Computed values

* an extra Ag atom in amorphous W2N, relaxed from the largest voids, mean over sites: PBEsol on r²SCAN geometries (remark: the same calculation in r2SCAN missed its lab check; a learned potential made the glass; other atoms move most in some hops; the glass settled further at some sites; an estimate, as the glass settled further at some sites; single hops understate the barrier to diffusion) saddle-point energy of the lowest-barrier hop relative to bulk Ag 3.02 eV